First-principles data

When the reaction HF(g) → HF(surface, split or whole) on HF-exposed a-HfO$_2$ (initially 6.7 OH/nm²), HF uptake 5.0 nm⁻² (1.20 nm² surface cell) is calculated with rev-vdW-DF2//r2SCAN+rVV10 (remark: not checked against measurements; a rebuilt layer, which a real surface needn't reach; one patch of a glass that a learned potential made), the ΔE$_r$ averaged over coverage from 0 to this value is -1.30 eV and the incremental reaction energy, averaged from 3.3 per nm² up to this coverage is -1.15 eV. We ran PBE0-D3(BJ)/SMD//B3LYP-D4 on Si–O bond cleavage in Si(OSiH$_3$)$_3$-OH (SiO$_2$ cluster model) by HF with HCl in aqueous solution (3 additional explicit water molecules, 1 M preassociated etchant, associative pathway) (remark: this method missed its lab check; the change with temperature is unreliable) and found that its log₁₀(k$_{TST}$/s⁻¹) per bond (80 °C, [preassociated etchant] = 1 M) is 0.7. When an O atom (bonded to 2 In and 1 Ga at 1.81 to 2.18 Å) in In-Ga-Zn oxide (amorphous, 3:1:1 metal atomic ratio) (defect-free, melt-quenched sample 1) is calculated with LAK on r2SCAN geometries (remark: such values missed their lab check; a learned potential made the glass), the C_Q(¹⁷O) is 3.85 MHz. When the reaction Co(THF)2* + 2 Cl* → Co vacancy + CoCl2(THF)2(g) at a top Co atom (originally bonded to 5 Cl) on CoCl2(10-14) (1.49 nm² cell) is calculated with r2SCAN+rVV10 (remark: not checked against measurements), the desorption energy of the volatile etch product is 2.16 eV. When an O atom (bonded to 2 In and 2 Zn at 2.01 to 2.13 Å) in In-Ga-Zn oxide (amorphous, 5:1:6 metal atomic ratio) (defect-free, melt-quenched sample 1) is calculated with r2SCAN with semicore states (remark: such values missed their lab check; a learned potential made the glass; the sign means little, as η is near 1), the C_Q(¹⁷O) is 2.94 MHz. We ran PBEsol (partly with r2SCAN force constants) + T-matrix and Boltzmann transport on N on O's site in ZnInGaO4 [R3m] (ordered model, (3 Ga + 1 Zn)-coordinated O site, neutral, 1 unpaired electron, 1e20 defects/cm³) (remark: the same calculation in r2SCAN missed its lab check; leaves out scattering by the defect's spin or reorientation; the real, disordered material conducts heat much less well) and found that its average inverse phonon lifetime due to defects at 0.5 THz is 0.0025 ns⁻¹, its average inverse phonon lifetime due to defects at 1 THz is 0.051 ns⁻¹, its average inverse phonon lifetime due to defects at 1.5 THz is 0.35 ns⁻¹, its average inverse phonon lifetime due to defects at 2 THz is 2.8 ns⁻¹, its average inverse phonon lifetime due to defects at 3 THz is 12 ns⁻¹ and its average inverse phonon lifetime due to defects at 4 THz is 8.4 ns⁻¹. We ran rev-vdW-DF2//r2SCAN+rVV10 on the reaction Ga(OCH3)2* + F* + Si(CH3)3(OCH3)(g) → Ga(OCH3)3* + SiF(CH3)3(g) at a top Ga atom (originally bonded to 3 F and 2 O) on surface-fluorinated β-Ga$_2$O$_3$(010), 11.6 F nm⁻² (1.37 nm² surface cell) (remark: not checked against measurements; a state may be metastable; the surface is metastable, as it has a lower form) and found that its energy change on ligand uptake is -0.40 eV. When w-Al$_{0.75}$Sc$_{0.25}$N with 6.25% O on the anion sublattice and 2.08% compensating vacancies on the cation sublattice ((0001) film, equibiaxial strain +1%, one SQS realization, cell contents Al$_{35}$Sc$_{12}$N$_{45}$O$_3$) is calculated with PBEsol (remark: the same calculation in r2SCAN+rVV10 missed its lab check), the k_t² is 20.4 %. When the gas-phase ligand exchange IrCl3 + Zn(C2H5)2 → Ir(C2H5)Cl2 + Zn(C2H5)Cl is calculated with transition-state theory with Eckart tunneling on PBE0-D3(BJ)//ωB97X-D3(BJ) (remark: not checked against measurements; overstated, as the saddle lies below the reactants; strong spin-orbit coupling is left out), the log10 of the bimolecular rate constant in cm³/(molecule·s) at 100 °C (high-pressure limit) is -9.6, the log10 of the bimolecular rate constant in cm³/(molecule·s) at 200 °C (high-pressure limit) is -9.7, the log10 of the bimolecular rate constant in cm³/(molecule·s) at 300 °C (high-pressure limit) is -10.2 and the log10 of the bimolecular rate constant in cm³/(molecule·s) at 400 °C (high-pressure limit) is -10.9. When CH$_3$CH$_2$CH$_3$* dissociation to CH$_3$CH$_2$CH$_2$* + H* on the CoSi(100) surface exposing both Co and Si is calculated with r2SCAN+rVV10//rev-vdW-DF2 (remark: the same calculation in rev-vdW-DF2 missed its lab check; the slab's lower magnetic state isn't used), the activation energy (E$_a$) relative to the adsorbed reactant state is 0.68 eV and the TS energy vs. gas-phase reactant is 0.14 eV. We ran ωB97M-V with measured sublimation enthalpies and rev-vdW-DF2's formation energy of the solid on the reaction Ti(N(CH3)2)4(g) + 1/2 [AlI3]2(g) + 3/2 H2(g) → TiAl(s) + 2 HN(CH3)2(g) + 2 CH3NCH2(g) + 3 HI(g) (remark: this method missed its lab check) and found that its enthalpy of reaction at 298 K is 5.69 eV. We ran optB88-vdW//rev-vdW-DF2 on the reaction Al(CH3CH(CH2)CH3)(EtCp)* → Al(CH3CH(CH2)CH3)* + (EtCp)* on Al/Ni-terminated NiAl(110) (remark: this method puts whole depositions too far uphill) and found that its surface reaction energy ΔE, each adsorbate in its own cell is 0.18 eV. When Hf$_{0.5}$Zr$_{0.5}$O$_2$:La (Pca2₁, 6.25% cation-site substitution, 1.56% of O sites vacant for charge balance) ((001) film, -3% biaxial strain, Hf$_{15}$Zr$_{15}$La$_2$O$_{63}$ SQS cell, homogeneous polarization switching via Pbcm with O crossing the cation planes) is calculated with HSE06 on r2SCAN+rVV10 geometries (remark: not checked against measurements), the barrier height for polarization switching is 125.5 meV per formula unit. We ran scalar-relativistic r2SCAN on an isolated pair of neutral Na and Hf atoms (lowest electronic state found) and found that its E(HOMO) at a distance of 0.6 Å is -2.96 eV, its E(HOMO) at a distance of 0.7 Å is -3.68 eV, its E(HOMO) at a distance of 0.8 Å is -4.45 eV, its E(HOMO) at a distance of 0.9 Å is -3.47 eV, its E(HOMO) at a distance of 1 Å is -2.78 eV and its E(HOMO) at a distance of 1.1 Å is -2.36 eV. When PF$_3$-precovered Rh(111) (3.0 PF$_3$ per nm²) with adsorbed Rh(PF$_3$) (surface cell area 1.01 nm²) is calculated with rev-vdW-DF2, the shortest adsorbate-surface Rh-Rh bond length is 2.53 Å, the d_Rh–P of the adsorbed species is 2.15 Å and the d_F–P of the adsorbed species is 1.58 Å. When the reaction RuO4 → RuO4* (between the inhibitors) at a full inhibitor layer of butanal (bound by butanal → C4H7O* + ½ H2; 3.8 per nm²) on clean (0001) facet of Ru (1.57 nm² supercell) is calculated with rev-vdW-DF2//r2SCAN+rVV10 (remark: not checked against measurements; the inhibitors move aside, over an unknown barrier), the ΔE$_{rxn}$ (separated reactants → adsorbed products) is -3.04 eV. When gaseous Sn(tBu)(NMe2)2 (name: (tert-butyl)bis(dimethylamido)tin) is calculated with binary-encounter-Bethe (BEB) theory on Hartree-Fock orbitals with an ωB97M-V threshold (remark: not checked against measurements), the Maxwellian-averaged ionization rate coefficient at an electron temperature of 2 eV is 1.3e-15 m³/s, the Maxwellian-averaged ionization rate coefficient at an electron temperature of 3 eV is 7.7e-15 m³/s, the Maxwellian-averaged ionization rate coefficient at an electron temperature of 5 eV is 4.3e-14 m³/s and the Maxwellian-averaged ionization rate coefficient at an electron temperature of 10 eV is 2.1e-13 m³/s. When the reaction Mo(CO)6 → MoC6O6(NH2)* (in which the surface's Si-N bond parts, with what it took from the surface in brackets) at a full inhibitor layer of acetylacetone (enol) (bound by Hacac + NH2* → C5H7O2* + NH3; 3.4 per nm²) on a-Si$_3$N$_4$ slab terminated by NH$_2$ (4.3 nm⁻²) and NH (4.3 nm⁻²) (1.16 nm² supercell, gas pressure 10 Pa) is calculated with transition-state theory on HSE06-D3(BJ)//r2SCAN+rVV10 (remark: not checked against measurements; from a constrained structure, not a true saddle; its edge-sharing tetrahedra may be unusually reactive; one patch of a glass that a learned potential made; the slab has a lower form; with estimated vibrations), the log10 of the forward rate constant from the adsorbed state (s⁻¹) at 250 °C is -30.7. We ran r2SCAN + harmonic transition-state theory on a near-interface Si dangling bond with three O back-bonds at SiO$_2$/Si-strained Si$_{0.75}$Ge$_{0.25}$(001) (3.6 Å into the amorphous SiO2 from interface 2, total charge 0, reaction: Si-Cl + H2O → Si-OH + HCl) (remark: one path at one site in one model; only H's modes are counted, with one too many at the saddle; no tunnelling; not checked against measurements) and found that its reverse H/D kinetic isotope effect at 125 °C is 0.4 and its reverse H/D kinetic isotope effect at 400 °C is 0.6. When the etch step (*O)SiF3 + HCl(g) → *OH + SiClF3(g) (HCl breaking the last Si-O back bond; once the site has reacted with 1 HF) on SiO$_2$ (amorphous, F coverage 4.1 nm⁻²) (at the silicon atom originally bound to fluorine at 1.56, 1.57 and 1.57 Å and to oxygen at 1.61 Å, with the 1.61 Å bond being cleaved, 1.45 nm² slab model) is calculated with r2SCAN+rVV10 (remark: not checked against measurements; one patch of a glass that a learned potential made; one site of one small amorphous model; the surface is metastable, as it has a lower form), the energy change on adsorption of the intact reactant (negative if bound) is -0.19 eV, the ΔE$_{rxn}$ with reactants and products at infinite separation is 0.29 eV, the reaction energy from separated reactants to adsorbed products is -0.09 eV and the desorption energy of the gas-phase product is 0.38 eV. We ran HSE06 on a La-for-Al substitution in ordered Ga$_{0.125}$Al$_{0.875}$N [Cm, #8] (ordered alloy, Wyckoff position 2a, coordinated by 4 N at an average distance of 1.90 Å) and found that its distance between La and its nearest neighbor N in the +1 charge state is 2.25 Å, its displacement of La from the lattice site in charge state +1 is 0.16 Å, its distance between La and its nearest neighbor N in the 0 charge state is 2.26 Å and its displacement of La from the lattice site in charge state 0 is 0.01 Å. When a polar o-phase (Pca21) Hf$_{0.5}$Zr$_{0.5}$O$_2$ (001) film with 4 layers of metal ions and vacuum on both sides (slab with 2 H$_2$O taken up per side in a 26 Å² cell, c as the polar axis, Hf planes alternating with Zr planes, positive/negative faces defined as cut) is calculated with r2SCAN on r2SCAN+rVV10 geometries (remark: not checked against measurements; the film left that phase as it relaxed, and what it became depends on the search), the surface excess energy per unit area relative to the parent crystal and gaseous H$_2$O at 0 K, averaged over both sides is -0.201 J m-2 and the relative energy ΔE taking the bulk m-phase (P21/c) and isolated H$_2$O at 0 K as zero is -27.6 meV per cation. We ran r2SCAN on O at a substitutional site in Si (silicon) (defect charge -1, point group C2v) and found that its average distance between the defect O and its 2 neighbouring Si atoms in a supercell of 64 lattice sites sampled at a single k-point is 1.679 Å and its total spin moment m$_{spin}$ is 1 μ_B. When the electron-induced ion-pair dissociation of gaseous RuH(CO) into CO⁺ and RuH⁻ is calculated with CCSD(T)//ωB97X-D3(BJ) (remark: not checked against measurements), the reaction threshold energy from thermochemistry at 0 K is 15.43 eV. We ran r2SCAN+rVV10 on r2SCAN geometries on an extra Ru atom in porous organosilicate dielectric (SiCOH) with 2 CH3 : 3 Si (electron chemical potential at midgap) (remark: not checked against measurements; the glass is a bond-switching model) and found that its q of the most stable charge state is 0.00 e. When a single gas-phase pair of neutral Si and As atoms (lowest-energy state found, zero impact parameter, as a function of c.m. collision energy) is calculated with scalar-relativistic LDA (remark: not checked against measurements), the r$_{min}$ at 1 eV is 1.587 Å, the r$_{min}$ at 3 eV is 1.532 Å, the r$_{min}$ at 10 eV is 1.401 Å, the r$_{min}$ at 30 eV is 1.201 Å, the r$_{min}$ at 100 eV is 0.925 Å and the r$_{min}$ at 300 eV is 0.700 Å. When the gas-phase reaction AlH2(OiPr) → AlH(OiPr) + H is calculated with a collision-limit estimate on ωB97M(2)//PBE0-D3(BJ) (remark: not checked against measurements), the log10 of an upper bound on the high-pressure rate constant in s⁻¹ at 200 °C is -22.5, the log10 of an upper bound on the high-pressure rate constant in s⁻¹ at 300 °C is -15.7 and the log10 of an upper bound on the high-pressure rate constant in s⁻¹ at 400 °C is -10.8. When the aqueous reaction of the HF$_2$⁻ anion with Zn(OH)(H$_2$O)$_2$-OGa(OH)$_2$(H$_2$O) (a model cluster for oxides of In, Ga, Zn or Sn, including IGZO and ITO) that breaks the Zn-O bond (3 additional explicit waters, etchant concentration 1 mol L⁻¹, via initial coordination of the entering ligand to the metal, not the lowest route located) is calculated with ωB97M-V/SMD//B3LYP-D4 (remark: this method missed its lab check; the metal has fewer neighbors than in many solids, so may react far more easily than its film; the metal may hold too few waters; ωB97M-V's barriers on metals are below measured ones; forms with a further bridge, which can be much lower, were left out), the overall free-energy barrier ΔG‡ (25 °C, largest climb from the reactants or any earlier minimum) is 17.6 kJ mol⁻¹. We ran ωB97M-V//ωB97X-D3(BJ) on the gas-phase dissociation Ni(allyl)⁻ → Ni⁻ + allyl (remark: not checked against measurements) and found that its energy of dissociation at 0 K is 1.51 eV. When a La-for-B substitution in c-boron phosphide (uncharged defect, lanthanum relaxed away from the ideal site) is calculated with r2SCAN, the La off-centering distance d$_{off}$ is 0.72 Å. We ran rev-vdW-DF2 on an ordered monolayer of the phosphonic acid C12H27O3P (R-PO(OH)2 → RPO3H* + ½ H2, R = dodecyl) on clean Mo(110) single-crystal surface (remark: this kind of calculation missed its lab check) and found that its energetically most favorable coverage on a per-molecule basis (out of 3.58, 4.09 and 4.77) is 4.77 molecules/nm². We ran PBEsol on r2SCAN geometries on the I1-type BSF on (0001) in InN (indium nitride) [P6$_3$mc, #186] (normal strain of −3% across the plane (negative = compressive), σ$_⊥$ held at the resulting value and its work included) (remark: not checked against measurements) and found that its fault energy per unit area is 49.6 mJ/m².